MgNb2B6 in P6/mmm by HLE17 → electronic density of states near the Fermi level (within about 0.2 eV) 0.181 states/eV per atom
CoNi7 in Fm-3m, -1.5% biaxial strain in the (001) plane by DFT (LDA) → electronic density of states near the Fermi level (within about 0.2 eV) 1.514 states/eV per atom, spin polarization around the Fermi energy -79.16 %, maximum site-projected spin moment 1.590 Bohr magnetons, energy relative to the unstrained structure 4.980 meV/atom, average in-plane stress (tensile positive) -5.491 GPa
W4Mn3 in #166, lattice fixed to that of W4Mo3 by DFT-PBEsol → electronic density of states near the Fermi level (within about 0.2 eV) 0.830 states/eV per atom, spin polarization around the Fermi energy 29.80 %, maximum site-projected spin moment 2.505 Bohr magnetons
NpCo2Si2 in #139 by r²SCAN+SOC (remark: not the ground state) → electronic density of states near the Fermi level (within about 0.2 eV) 0.738 states/eV per atom, maximum site-projected spin moment 3.250 Bohr magnetons, largest absolute orbital contribution to an atom's magnetic moment 1.663 Bohr magnetons
La2Cu3Al4Ge in P-4m2, on the lattice of La2Au3Al4Ge by DFT-PBEsol → electronic density of states near the Fermi level (within about 0.2 eV) 0.438 states/eV per atom
SbGaSe2Te in #160, under 8 GPa pressure by DFT (LDA) (remark: doubtful: the average over energy may be far from the value at the Fermi level itself, and can even change the other way) → electronic density of states near the Fermi level (within about 0.2 eV) 0.275 states/eV per atom
Mg3Pd4Hg2 in P-3m1 by HSE12s+SOC → electronic density of states near the Fermi level (within about 0.2 eV) 0.285 states/eV per atom
Ni3Ag3Sn2 in P4mm, -3.6% biaxial strain in the (001) plane by DFT-PBEsol → electronic density of states near the Fermi level (within about 0.2 eV) 0.579 states/eV per atom, average in-plane stress (tensile positive) -3.571 GPa
YScTi4Co2 in Pm, at 10 GPa by DFT (LDA) (remark: doubtful: the average over energy may be far from the value at the Fermi level itself, and can even change the other way) → electronic density of states near the Fermi level (within about 0.2 eV) 1.197 states/eV per atom
MgSc4Ir2 in #166 by HSE03 → electronic density of states near the Fermi level (within about 0.2 eV) 0.623 states/eV per atom
SrAgAl3Ga3 in #99 by DFT-HSE06 (remark: doubtful) → electronic density of states near the Fermi level (within about 0.2 eV) 0.237 states/eV per atom
CrCo2 in #63, (001)-plane biaxial strain: +2%, cell clamped out of plane by r²SCAN+rVV10 → electronic density of states near the Fermi level (within about 0.2 eV) 1.096 states/eV per atom, energy relative to the unstrained structure 17.36 meV/atom, average in-plane stress (tensile positive) 12.79 GPa
Hf2Se in #194 by HSEsol → electronic density of states near the Fermi level (within about 0.2 eV) 0.315 states/eV per atom
Ti2Mn4Al3 in #164 by SCAN → electronic density of states near the Fermi level (within about 0.2 eV) 0.367 states/eV per atom, spin polarization around the Fermi energy -98.81 %, maximum site-projected spin moment 1.966 Bohr magnetons
La2FeGaC in #123 by DFT-PBEsol → electronic density of states near the Fermi level (within about 0.2 eV) 0.616 states/eV per atom, spin polarization around the Fermi energy 3.11 %, maximum site-projected spin moment 0.612 Bohr magnetons
FeIr2Ge in #225 by AM05 → electronic density of states near the Fermi level (within about 0.2 eV) 1.468 states/eV per atom, average Fermi velocity 2.009 10⁵ m/s, spin polarization around the Fermi energy -59.29 %, maximum site-projected spin moment 2.943 Bohr magnetons
VIrRhCo in #47, under 8 GPa pressure by AM05 → electronic density of states near the Fermi level (within about 0.2 eV) 0.594 states/eV per atom, average Fermi velocity 4.241 10⁵ m/s
Ti3NbB4 in #166 by vdW-DF3-opt2 → electronic density of states near the Fermi level (within about 0.2 eV) 0.511 states/eV per atom
epsilon-NbN in P63/mmc, at 3 GPa by TM → electronic density of states near the Fermi level (within about 0.2 eV) 0.522 states/eV per atom
Ru4Al5Ge in #65 by vdW-DF-C09 → electronic density of states near the Fermi level (within about 0.2 eV) 0.217 states/eV per atom
Pt2Si3 in #164 by DFT-r2SCAN → electronic density of states near the Fermi level (within about 0.2 eV) 0.417 states/eV per atom
TaAg8 in #139 by DFT-r2SCAN → electronic density of states near the Fermi level (within about 0.2 eV) 0.383 states/eV per atom
Pt3PdCo4 in #99 by DFT-PBEsol → electronic density of states near the Fermi level (within about 0.2 eV) 0.981 states/eV per atom, spin polarization around the Fermi energy -56.56 %, maximum site-projected spin moment 1.879 Bohr magnetons, orbital part of the moment on the most strongly magnetic element 0.071 Bohr magnetons, modulus of rigidity (Hill average) 115.4 GPa, Young's modulus (Voigt–Reuss–Hill average) 299.2 GPa
Fe3Rh2PtNi2 in #8 by DFT-PBEsol → electronic density of states near the Fermi level (within about 0.2 eV) 1.177 states/eV per atom, spin polarization around the Fermi energy -9.06 %, maximum site-projected spin moment 2.760 Bohr magnetons
Ca5PdAg4 in #123, -0.5% uniaxial strain parallel to [100] by DFT-PBEsol → electronic density of states near the Fermi level (within about 0.2 eV) 0.596 states/eV per atom, energy relative to the unstrained structure 0.027 meV/atom, axial stress under uniaxial loading (tensile positive) -0.203 GPa
TaAl in Pm-3m by HISS → electronic density of states near the Fermi level (within about 0.2 eV) 0.750 states/eV per atom
LaPdCuLi in R3m, +2.4% shear strain between [11-20] and [1-100] by DFT-PBEsol → electronic density of states near the Fermi level (within about 0.2 eV) 0.499 states/eV per atom, average Fermi velocity 4.299 10⁵ m/s, energy relative to the unstrained structure 0.965 meV/atom, shear stress 0.653 GPa
PtPd2NiGe4 in #6, +3% uniaxial strain parallel to [001] by DFT-PBEsol → electronic density of states near the Fermi level (within about 0.2 eV) 0.314 states/eV per atom, energy relative to the unstrained structure 4.793 meV/atom, axial stress under uniaxial loading (tensile positive) 3.510 GPa
SnVS4 in #164 by r²SCAN+D3(BJ)-ATM → electronic density of states near the Fermi level (within about 0.2 eV) 0.308 states/eV per atom, spin polarization around the Fermi energy 96.53 %, maximum site-projected spin moment 1.181 Bohr magnetons, orbital part of the moment on the most strongly magnetic element -0.018 Bohr magnetons
InN in #187 by r²SCAN+SOC → electronic density of states near the Fermi level (within about 0.2 eV) 0.104 states/eV per atom
TiPt2Se3Te3 in #156, lattice fixed to that of HfPt2Se3Te3 by r²SCAN+D3(BJ) → electronic density of states near the Fermi level (within about 0.2 eV) 0.256 states/eV per atom, modulus of rigidity (Hill average) 23.85 GPa, Young's modulus (Voigt–Reuss–Hill average) 57.78 GPa, elastic tensor component C11 125.9 GPa, elastic tensor component C12 34.37 GPa, elastic tensor component C13 17.51 GPa
InAuAs2 in #12, (001)-plane biaxial strain: -1.6% by WC → electronic density of states near the Fermi level (within about 0.2 eV) 0.249 states/eV per atom, average Fermi velocity 8.785 10⁵ m/s